DFT results

m-HfO2, O self-interstitial adjacent to Sn substituting for Hf (O_i–Sn_Hf), charge -1, spin 1/2, about C1 symmetry, nucleus: Hf with 8 O at 2.05 to 2.33 Å, 2.18 Å from the atom with the most spin | DFT-HSE06 (remark: this charge is never the stable one; the isotropic part lacks core polarization) | principal ¹⁷⁷Hf hyperfine value (smallest in size): -20.1 MHz | principal ¹⁷⁷Hf hyperfine value (middle in size): -21.0 MHz | principal ¹⁷⁷Hf hyperfine value (largest in size): -22.6 MHz